Computed values

formula	symmetry	system	functional	remark	result
CaAl2Si2	P-3m1, trigonal	after r2SCAN structural relaxation	LAK + Boltzmann transport with a constant relaxation time	the same calculation in r2SCAN missed its lab check on Hall coefficients for a constant mean free path; its Fermi surface is small, so slight doping could change this greatly; a component's sign depends on the scattering that is assumed; may not be converged; so anisotropic that a polycrystal's value can lie far from the mean	ordinary R_H at 295 K (H ∥ a, low-field limit, negative if electron-like) 167 ×10⁻¹⁰ m³/C; ordinary Hall coefficient R_0 in the low-field limit (T = 295 K, H ∥ c, negative for electrons) 161 ×10⁻¹⁰ m³/C; ordinary Hall coefficient R_0 in the weak-field limit at 295 K, averaged over directions (negative for electron-like carriers) 165 ×10⁻¹⁰ m³/C
non-crystalline In–Ga–Zn oxide with [In]:[Ga]:[Zn] = 10:1:1	-	O atom (neighbours In at 2.13 Å (which has 5 O), In at 2.14 Å (5 O), In at 2.16 Å (5 O), In at 2.22 Å (6 O)), sample from quench run 3, no defects, structurally rearranged to lower energy, line broadening of 1 eV, absolute energy scale set by the measured peak of ZnO	r2SCAN with a full core hole	not checked against measurements; a learned potential made the glass	cross section at the 1st of 4 maxima in the O K-edge NEXAFS spectrum 0.99 Mb; σ_peak (O K-edge, 2nd of 4 peaks) 0.68 Mb; O K-edge XAS peak height (absolute cross section, 3rd of 4 peaks) 0.65 Mb; cross section at the 4th of 4 maxima in the O K-edge XANES 0.44 Mb
homogeneous gas reaction Ti(CH3)Cl3 + SiH2 → Ti(SiH2Cl)(CH3)Cl2 (bond insertion)	-	-	PW6B95-D3(BJ)//ωB97X-D3(BJ)	the same calculation in ωB97M-V missed its lab check on transition metals' reaction enthalpies	enthalpy of reaction at 298 K -136.0 kJ mol⁻¹
interstitial O in a stack of orthorhombic Hf0.5Zr0.5O2 between TiN(111) electrodes with 5.6 more O per nm²	-	7.5 Å from the electrode's outer plane at interface 1, in the orthorhombic Hf0.5Zr0.5O2, 6.3×10¹³ per cm²	HSE06	one site in one model; run without spin; only one void was searched; not checked against measurements	defect formation energy at the electrode Fermi level, referenced to O2 molecules -4.18 eV
surface reaction TaF5* + AlH3* ⟶ AlH3F* + TaF4* on the Al-terminated Al3Ta(110) slab	-	-	r2SCAN+rVV10//rev-vdW-DF2	this method puts whole depositions too far uphill	Δ_rE for separately adsorbed species -0.07 eV
wurtzite gallium nitride	-	point defect Si_N, charge 0, Cs but nearly C3v symmetry, local vibrational mode: the 2nd highest of 3, in a phonon gap	r2SCAN	its lab check passed, but had no case like this	harmonic vibrational frequency shift on substituting ³⁰Si for the defect's ²⁸Si -9.2 cm^-1
model native oxide of Cu: Cu2O(100), bridging OH coverage 5.6 per nm²	-	reaction [C4H9S]* + MoCl5 → Cl* + [C4H9S]MoCl4 at a full inhibitor layer of butanethiol (bound by BuSH + OH* → C4H9S* + H2O; 5.6 per nm²), less one molecule per cell,, 1.43 nm² periodic slab model	rev-vdW-DF2//r2SCAN+rVV10	not checked against measurements	reaction energy from the separated reactants to the separated products 0.07 eV
EtCp adsorbed on Ru(0001)	-	-	RPBE//rev-vdW-DF2	the same calculation in rev-vdW-DF2 missed its lab check	reaction energy of formation from gaseous CH4 and gaseous H2 7.30 eV
surface reaction CoH(PF3)4_ads → Co(PF3)4_ads + H_ads on CoAl(110), Al/Co termination	-	-	rev-vdW-DF2	-	Co-H bond length in the transition state (breaking bond) 2.00 Å; imaginary frequency of the transition state (magnitude, rigid slab) 316 cm^-1; Bader charge on the adsorbate in the transition state (net) -0.55 e; change in forward activation energy on including zero-point energy -0.16 eV
CH3F(ads) → CH3(ads) + F(ads) on the W(110) surface	-	-	optB88-vdW//rev-vdW-DF2	not checked against measurements	Δ_rE for separately adsorbed species -2.12 eV
La-doped wurtzite GaN with La on 33.3% of cation sites	-	(0001) film, biaxial strain ε = -3%, one quasi-random cation arrangement in a Ga32La16N48 cell	PBEsol	not checked against measurements	v_L along c at constant D 5.75 km/s
diamond (space group Fd-3m) doped with 1.56 at.% substitutional boron on carbon sites (2.8×10²¹ atoms/cm³)	-	periodic dopants in charge state q = 0, undoped lattice parameters from r2SCAN, w/o SOC	TASK on r2SCAN geometries	not checked against measurements	shift of the valence band maximum on doping, referenced to the host atomic cores 0.248 eV; VBM spectral weight 96 %; B character of the VBM 3.7 %; shift of the conduction band minimum on doping, referenced to the host atomic cores 0.129 eV; remaining spectral weight at the bottom of the conduction band 98 %; proportion of the CBM wavefunction residing on B 0.8 %
reaction chain-C6* → 2 CCC* on Si-terminated IrSi(011) (axes b < a < c)	-	chain-C6: a chain of bare carbon atoms	harmonic transition-state theory on RPBE//rev-vdW-DF2	-	log10(k_f/s⁻¹) at 200 °C -4.9; log10(k_f/s⁻¹) at 300 °C -1.9; log10(k_f/s⁻¹) at 400 °C 0.2; log10 of the reverse rate constant in s⁻¹ at 300 °C, per site at unit coverages 8.3
Ge–H bond cleavage in GeF3-H by HF2⁻ in aqueous solution	-	microsolvated by 3 extra waters, 1 mol/L etchant, associative route	DLPNO-CCSD(T)/CBS//B3LYP-D4 plus ωB97M-V/SMD solvation	this method missed its lab check	G(reactant complex) − G(separated reactants) at 25 °C 34.2 kJ mol⁻¹; free-energy difference at 25 °C (first intermediate, an adduct, minus separated reactants) -11.9 kJ mol⁻¹; ΔG(TS2, Ge–F formation + H transfer) vs. separated reactants at 25 °C 5.9 kJ mol⁻¹; Gibbs energy ΔG of the 2nd intermediate (addition complex) relative to the infinitely separated reactants at 25 °C 6.4 kJ mol⁻¹; Gibbs energy of the third transition state relative to the separated reactants (Ge-H breaks and H transfer, 25 °C) 57.4 kJ/mol; G(product complex) − G(separated reactants) at 25 °C -57.1 kJ mol⁻¹
adsorbed CH2C(O)CHCC on Sc–Si-terminated ScSi(010) (lattice constants ordered c < a < b)	-	-	rev-vdW-DF2	this method missed its lab check	ΔE_f (vs. CH4(g), H2O(g), H2(g)) 5.04 eV
zinc-blende GeSi	F-43m	interstitial Cu	HSE06	a lower state may be missing; a less sure level; may be too deep; less sure for a partly filled d or f shell; this method missed its lab check	(1+/0) CTL above the VBM 0.91 eV; (1+/0) CTL below the CBM 0.18 eV